Simulation summary

[r²SCAN] orthorhombic Ru₂Si [#62], suspended 0.93 nm diameter [010]-oriented nanowire, 21 atoms/cell, cell formula Ru₁₄Si₇, 300 K, I ∥ wire axis (remark: not checked against measurements; magnetic here, unlike the bulk, perhaps spuriously; functionals differ widely on its moments; another spin state competes): ballistic conductance (Fermi level shifted by -0.2 eV) = 4.07 G₀, ballistic conductance (Fermi level shifted by -0.1 eV) = 3.87 G₀, ballistic conductance (Fermi level shifted by +0.1 eV) = 3.17 G₀, ballistic conductance (Fermi level shifted by +0.2 eV) = 3.80 G₀
[rev-vdW-DF2] TiI4 adsorbed on Al-terminated γ-TiAl(110) precovered with 6.6 I per nm², 1.37 nm² cell (remark: this method missed its lab check on clean surfaces; the surface itself rearranges; may include a further rebuilding of the surface; it binds differently on the clean surface): change in adsorption energy from the clean surface (positive if weaker) = 0.45 eV
[LAK on r²SCAN geometries] low-density a-InGaZnO₄ model with ρ = 4.75 g·cm⁻³, O atom (neighbours Zn at 1.96 Å (which has 4 O), In at 2.28 Å (5 O), In at 2.30 Å (6 O), In at 2.31 Å (3 O); 3.04 Å from the defect) at an O vacancy with one H 3.0 Å away (charge -1; as H on metal; the missing O was bonded to 2 In and 1 Zn; the metals nearest to the vacant site are In at 1.4 Å, In at 2.4 Å, Zn at 2.6 Å, Ga at 3.1 Å and In at 3.7 Å) (remark: such values missed their lab check; a learned potential made the glass; metals trap two of the electrons, and in HSE06 such forms are almost never as stable as charge +1; the sign means little, as η is near 1): quadrupole coupling C_Q of ¹⁷O = -1.98 MHz, field-gradient asymmetry η = 0.86
[LAK ΔSCF on r²SCAN geometries] a-In–Ga–Zn–O with cation ratio In:Ga:Zn = 4:1:1, In atom (with a share of the trapped electrons; neighbours O at 2.06, 2.20, 2.25 and 2.38 Å; nearest metal In at 2.92 Å; 1.62 Å from the defect) at an O vacancy with one H 4.1 Å away (charge -1; as H on metal; the missing O was bonded to 3 In and 1 Ga; the metals nearest to the vacant site are In at 1.6 Å, In at 1.7 Å, In at 2.5 Å, In at 3.3 Å and In at 3.4 Å) (remark: not checked against measurements; a learned potential made the glass; it may ionize in a larger cell; metals trap two of the electrons, and in HSE06 such forms are almost never as stable as charge +1; without the cell's charged background, about 0.2 eV higher per unit of positive charge): core-level In 3d binding-energy shift (relative to its element's mean in the defect-free film) = -0.82 eV
[harmonic transition-state theory on optB88-vdW//rev-vdW-DF2] the reaction HCHO* → HCO* + H* on Mo(110) precovered with 2.7 CH2CHCH2 per nm², 1.12 nm² cell (remark: the same calculation in rev-vdW-DF2 missed its lab check on clean surfaces' barriers): log10 of the forward rate constant in s⁻¹ (200 °C) = 8.8, log10 of the forward rate constant in s⁻¹ (300 °C) = 9.6, log10 of the forward rate constant in s⁻¹ (400 °C) = 10.1, log10 of the backward rate constant in s⁻¹ (300 °C, per site at unit coverages) = 3.4
[r²SCAN ΔSCF on r²SCAN+rVV10 geometries] bare CoSi2(111), ending in a Si-Co-Si trilayer, C atom (bonded to 3 H and N; C-N 1.49 Å; one of 5 alike) of intact adsorbed Al(NMe2)3, coverage 0.91 per nm² (remark: not checked against measurements): core-level C 1s binding-energy shift (relative to C bonded to 3 H and N in gaseous Al(NMe2)3, after adding the adsorbate-free surface's work function) = -0.33 eV, initial-state part of the C 1s shift (relative to C bonded to 3 H and N in gaseous Al(NMe2)3, after adding the adsorbate-free surface's work function) = 1.75 eV, final-state (screening) part of the C 1s shift (relative to C bonded to 3 H and N in gaseous Al(NMe2)3, after adding the adsorbate-free surface's work function) = -2.08 eV
[rev-vdW-DF2] solid Cr(tBu-dad)2, molecular crystal, space group P-1, 4 formula units per primitive cell (remark: this method missed its lab check on differences between like compounds; this functional's sublimation energies depend on the pseudopotentials): static sublimation energy (no vibrations) = 128.3 kJ/mol, sublimation enthalpy at 298 K (estimated as the static energy minus 2RT) = 123.4 kJ/mol, energy to separate the crystal into unrelaxed molecules = 133.7 kJ/mol, energy change of a free molecule on relaxing from its shape in the crystal = -5.3 kJ/mol
[r²SCAN] wurtzite GaN [P63mc], Cd on Ga's site next to Si on Ga's site, charge 0, C1 symmetry, atom: the defect's Si, with 4 N as neighbours (remark: the defect has a further local mode, which wasn't calculated): on-site force constant (stiffest axis, with all other atoms held) = 34.7 eV/Å², on-site force constant (middle axis, with all other atoms held) = 29.2 eV/Å², on-site force constant (softest axis, with all other atoms held) = 27.9 eV/Å²
[PBEsol on HSE06 geometries] wurtzite AlN [P63mc], Mg on Al's site next to a vacancy of N, charge +1, spin 1/2, about Cs symmetry, nucleus: Al with 4 N at 1.87 to 1.92 Å, 2.98 Å from the atom with the most spin, mean of 2 alike (remark: the isotropic part lacks core polarization): isotropic ²⁷Al hyperfine coupling a = 7.97 MHz, axial ²⁷Al hyperfine coupling b (A∥ = a + 2b) = 0.56 MHz
[r²SCAN+rVV10] amorphous-phase Y₂Si₂O₇, reaction Si-O + HF → Si-F + H-O of one molecule with one Si-O bond, one typical bond, r = 1.64 Å, θ(Si–O–Si) = 134°, nearest neighbors of attacked Si: 4 O, of leaving O: 2 Si (remark: a learned potential made the glass; other bonds change too; rough, as the saddle's unstable mode wasn't resolved; leaves out any barrier to the bond's final parting): zero-point correction to the transition-state energy (relative to the free gas and the empty glass) = 0.05 eV
[r²SCAN] hexagonal lanthanum(III) oxide, point defect Hᵢ, charge -1, D3d symmetry, local vibrational mode: the 2nd highest of 3: isotope shift of the harmonic wavenumber (D in place of the defect's H) = -148.9 cm-1, harmonic H/D wavenumber ratio (D in place of the defect's H) = 1.250
[r²SCAN+rVV10] 3-atom Ru nanocluster on the CH₃-capped Si(111) surface, one CH₃ per top Si atom, lowest-energy flat-lying configuration (remark: may include a change of the surface itself; an atom lies within the surface; the lowest form lies wholly beneath the top layer; the flat form isn't level): shortest Ru-Ru distance within the cluster = 2.82 Å, shortest distance to a surface Si atom = 2.31 Å, net Hirshfeld spin moment on the cluster = 0.4 μB, adhesion energy against the free cluster frozen in this shape (positive if bound) = 13.17 eV
[r²SCAN on r²SCAN+rVV10 geometries] amorphous-phase GeSe, reaction Ge-Ge + H2O → Ge-OH + H-Ge of one molecule with one Ge-Ge bond, average of 3 typical bonds (remark: the same calculation in r2SCAN+rVV10 missed its lab check on reaction energies; a learned potential made the glass; many such bonds gave no path; at some sites the attacked bond doesn't fully break; at some sites it includes a lasting rearrangement of the glass): reaction energy (from the free gas and the empty glass, negative if favourable) = 1.02 eV
[rev-vdW-DF2] Si₂Cl₆ on the Si-terminated PtSi(011) surface (axes b < a < c) with a precoverage of 5.1 F per nm², periodic surface cell of 1.58 square nanometres: longest Cl-Si bond length within the adsorbate = 2.06 Å, Si-Si bond length within the adsorbate = 2.34 Å
[LAK on r²SCAN geometries] a-In–Ga–Zn–O with cation ratio In:Ga:Zn = 5:1:6, O atom (bonded to 2 In, 1 Ga and 1 Zn; 3.44 Å from the defect) at interstitial H (charge -1; as a hydroxyl; nearest metals Zn at 2.4 Å, Zn at 2.4 Å, Zn at 2.4 Å, Ga at 2.6 Å and In at 2.7 Å) (remark: such values missed their lab check; a learned potential made the glass; it may ionize in a larger cell; metals trap two of the electrons, and in HSE06 such forms are almost never as stable as charge +1; includes a lasting rearrangement of the glass; the sign means little, as η is near 1): quadrupole coupling C_Q of ¹⁷O = -1.70 MHz
[DD-RSH-CAM] B-niobia, point defect Rh_Nb: distance from the Rh atom to its nearest neighbour, O (charge -1) = 1.90 Å, displacement of the Rh atom from the lattice site (charge -1) = 0.23 Å, distance from the Rh atom to its nearest neighbour, O (charge -2) = 1.96 Å, displacement of the Rh atom from the lattice site (charge -2) = 0.24 Å